First-principles data

HSE06 run on CoInSi [P21/m, No. 11], biaxial ε_∥ = +2%, (010) plane finished: calculated band gap = 0.00 eV
HSE12s run on TiMoC2 [R3m, No. 160] finished: calculated band gap = 0.00 eV
SOGGA11-X run on ordered Cs0.75Rb0.25AsH [P1, No. 1] finished: calculated band gap = 2.57 eV
HSE06 run on HfIrSn [F-43m, No. 216] finished: calculated band gap = 0.00 eV
N12-SX run on Cu2GaScS4 [I-42m, No. 121] finished: calculated band gap = 2.18 eV
rMS-RPBEl run on tetragonal scheelite BiVO4 [I41/a], +2% uniaxial strain along [001], other dimensions held finished: calculated band gap = 2.38 eV
evGW0@r²SCAN run on potassium metaborate [C2/m, No. 12] finished: calculated band gap = 8.32 eV
HISS run on ordered Mg0.5Zn0.5S [I-42d, No. 122], uniaxially strained by +3% along [110], zero transverse strain finished: calculated band gap = 4.28 eV
DD-RSH-CAM+SOC run on K2HfBr6 [C2/m], on the lattice of Tl2HfBr6 finished: calculated band gap = 5.90 eV
HSE06 run on CaBiO2Cl [Cmcm, No. 63] finished: calculated band gap = 4.57 eV
GW (G0W0 from HSE06) run on SrScAgS3 [Cmcm, No. 63], with the lattice vectors of SrScAgSe3 finished: calculated band gap = 3.08 eV
HSE06 run on HfAlS [P4/nmm, No. 129], with the lattice vectors of HfGaS finished: calculated band gap = 0.00 eV